Simulation summary

Task: estimate the r2SCAN+U result for NiBi2O6 in P42/mnm (remark: without scattering by spins).
Answer: r2SCAN+U phonon thermal conductivity in the a direction at 300 K from Boltzmann transport theory 10.79 W/mK, b-axis lattice thermal conductivity κ_l at T = 300 K from Boltzmann transport theory at the r²SCAN+U level 10.79 W/mK, c-axis lattice thermal conductivity at 300 K from the Boltzmann transport equation with r2SCAN+U 11.25 W/mK, lattice thermal conductivity along the most conductive direction at 300 K (BTE, r2SCAN+U) 11.25 W/mK and r2SCAN+U BTE mean phonon thermal conductivity at 300 K neglecting phonon-isotope scattering 10.98 W/mK

Q: What does r²SCAN give for CaFe2O4-type Y2SrO4?
A: The maximum over directions of the r2SCAN lattice thermal conductivity (LTC) at 300 K is 7.13 W/mK.

Q: What does r²SCAN give for magnesiochromite (Cr2MgO4)?
A: The absorption length at 30.4 nm (TDDFT) is 15.6 nm, the absorption length at 58.4 nm (TDDFT) is 7.4 nm, the 30.4 nm reflectivity calculated with time-dependent DFT is 0.85 % and the 58.4 nm reflectivity calculated with time-dependent DFT is 9.7 %.

Q: What does r²SCAN give for Al2C3N6 in R-3c?
A: The r2SCAN-calculated ε_inf is 3.57.

Task: estimate the r²SCAN result for AlTi3O in Pm-3m (remark: the magnetic order is undecided).
Answer: magnetic moment 0.28 Bohr magnetons per atom

Task: estimate the r²SCAN result for a (10-1) slab of beta-Sr2SiO4 in P21/c.
Answer: γ_surf 0.90 J/m^2

Q: What does Boltzmann equation in r2SCAN give for X2-Sc2SiO5?
A: The coherence fraction κ_C/(κ_P + κ_C) at 300 K from r2SCAN BTE calculations is 24.14 %, the κ_ph anisotropy ratio (max/min, 300 K, r2SCAN-BTE) is 1.22, the lattice thermal conductivity along the least conductive direction at 300 K (BTE, r2SCAN) is 3.29 W/mK, the mean phonon Γ/ω at 300 K (r2SCAN BTE) is 2.72 % and the mean phonon thermal conductivity at 300 K calculated with the r2SCAN functional is 3.57 W/mK.
Measurements on Sc2SiO5 (C2/c) find a thermal conductivity of 7.5 W/(m K) (monoclinic C2/c, single crystal, 303 K, undoped).

Q: What does HSE06 give for MgLu2Te4 in Fd-3m?
A: The phonon thermal conductivity in the direction of highest conductivity at 300 K from HSE06 Boltzmann transport calculations is 3.55 W/mK.

Q: What does Boltzmann equation in r2SCAN+rVV10 give for GaCl2 in Pnna?
A: The mean phonon Γ/ω at 300 K (r2SCAN BTE) is 15.29 %.

Q: What does r²SCAN give for CdZnGe2P4 in I-4?
A: The theoretical band gap is 1.36 eV.

Task: estimate the r2SCAN+rVV10 result for Sr3Pd2 in I4/mmm.
Answer: modulus of elasticity in shear 16 GPa and Young's modulus 40 GPa

Task: estimate the r2SCAN, harmonic result for Sn8PdNi7 in P-1.
Answer: upper limit of the r2SCAN phonon spectrum 266 cm⁻¹, lowest cell-doubling phonon frequency (r2SCAN, negative if imaginary) 39 cm⁻¹ and r2SCAN upper-to-lower edge frequency ratio of the lowest phonon band gap (1 if no gap) 1.00

Task: estimate the phonons at Γ and the response to a field (r2SCAN+rVV10) result for BaSiN2 in Cmce.
Answer: zero-frequency dielectric constant ε(0) given to AMSET 14.6 and effective polar optical phonon energy ħω_po 47 meV

Task: estimate the r²SCAN result for SnSc3N in Pm-3m.
Answer: RMS Fermi velocity v_F,rms 4.02 10⁵ m/s

Q: What does r²SCAN give for Ru2CaO6 in P-31m?
A: The E_f is -1.66 eV per atom.

Q: What does PBEsol, with HSE06's band energies give for AgCd2AlTe4 in I-4 (carriers: electrons)?
A: The acoustic phonon contribution to electron resistivity (to the nearest 5%) is 0.00 % and the n-type density-of-states effective mass from HSE06 bands is 0.12 m_0.

Task: estimate the Ziman's formula (on r2SCAN's electron-phonon coupling, with PBEsol's spin-orbit correction) result for GaZn2Ta in P4/mmm.
Answer: d ln ρ_e-ph/dT at T = 300 K (r2SCAN, SOC-corrected where applicable) 0.363 % per K

Q: What does r²SCAN give for YSbO4 in P-1?
A: The magnetic moment is 0.00 Bohr magnetons per atom.

Q: What does HSEsol give for InCdSbTe in R3m (remark: without LO-TO splitting)?
A: The highest optical phonon frequency at Γ is 187 cm⁻¹.

Q: What does r2SCAN+U give for Fe3Bi2Li5O10 in P1?
A: The E_f is -1.65 eV per atom.

Q: What does the Boltzmann equation for a metal (on r2SCAN's electron-phonon coupling, with PBEsol's spin-orbit correction) give for Al3Zr12Hf in P4/mmm?
A: The electron MFP at 300 K (r²SCAN, incl. SOC correction if any) is 1.8 nm, the r2SCAN electron-phonon resistivity at 300 K, SOC-corrected where applicable is 113.86 μΩ cm, the ρ(300 K) for 8 nm × 8 nm wire (r2SCAN, SOC-corrected where applicable) is 115.7 μΩ cm, the electron mean free time in the Drude model at 300 K is 5.66 fs, the resistivity anisotropy ρ_max/ρ_min (r2SCAN, with any spin-orbit correction) is 1.63 and the lowest principal value of ρ_e-ph at 300 K from r2SCAN with any correction for spin-orbit interaction is 99.14 μΩ cm.

Q: What does r²SCAN give for ZnTi3B4 in P-6m2?
A: The Fermi velocity v_F is 4.86 10⁵ m/s, the a-axis plasma frequency is 4.66 eV, the ω_p (E ∥ b) is 4.66 eV and the ω_p,c is 1.69 eV.

Q: What does r²SCAN give for Ca4ZnFe3Si8O24 in P2?
A: The magnetic moment is 0.00 Bohr magnetons per atom.

Task: estimate the r2SCAN+rVV10 result for Sn3Te4 in R-3m.
Answer: modulus of elasticity in shear 9 GPa and Young's modulus 24 GPa

Q: What does r²SCAN give for Ti8N5 in P-4m2?
A: The magnetic moment is 0.00 Bohr magnetons per atom.

Task: estimate the an optimally tuned hybrid with spin-orbit coupling result for defect chalcopyrite CdGa2Te4 in I-4.
Answer: theoretical band gap 1.92 eV

Task: estimate the r²SCAN result for Zn2CdMg2Te5 in I-4m2.
Answer: modulus of elasticity in shear 17 GPa and Young's modulus 45 GPa

Task: estimate the r²SCAN result for ScTi2Cu4 in I4/mmm.
Answer: E_f -0.17 eV per atom

Task: estimate the PBEsol result for NiSm3Si2 in Pnma.
Answer: E_f -0.71 eV per atom

Q: What does AMSET without the carriers' screening of phonons (r2SCAN's bands fitted to HSE06's, with spin-orbit coupling) give for RbAs in P212121?
A: The fraction of hole scattering due to polar phonons in the pure crystal at 600 K is 96 %, the ratio of the maximum p-type power factor along the best axis to the worst-axis power factor at the same carrier concentration (AMSET, 600 K) is 11.1, the p-type PF_max (AMSET, best axis, 600 K) is 12.7 μW/(cm K²), the p-type conductivity at p = 10¹⁹ cm⁻³ and 600 K (AMSET) is 4 S/cm and the μ_h (p = 10¹⁹ cm⁻³, 600 K, AMSET) is 2 cm²/Vs.

Task: estimate the r2SCAN+U result for UFeSr2O6 in P21/c.
Answer: mean atomic volume 13.8 Å^3/atom

Task: estimate the r²SCAN result for a (210) slab of PtCaGe in Pnma.
Answer: vacuum work function 3.42 eV